Computed values

Q: What does HSE06 hybrid DFT give for TiAg3Zn12 (space group P4/mmm)?
A: The density of states N(E) averaged over approximately E_F ± 0.4 eV is 0.246 states/eV per atom.

Q: What does r2SCAN-L give for N substituting for S (site 6 of 6) in NbSnS3Se (space group P3m1) (1 in 18)?
A: The density of states N(E) averaged over approximately E_F ± 0.4 eV is 0.351 states/eV per atom.

Q: What does vdW-DF-cx give for neutral antisite indium on the antimony sublattice (In_Sb) (site 4 of 5) in In₇P₂Sb₅ (space group Cm, monoclinic) (42-atom supercell) (remark: doubtful)?
A: The total spin moment per cell is 0.411 μ_B and the largest single-site spin moment (m_max) is 0.093 μ_B.

Q: What does HISS give for Ti₃TaC₂ (space group P6₃/mmc, hexagonal)?
A: The density of states N(E) averaged over approximately E_F ± 0.4 eV is 0.438 states/eV per atom.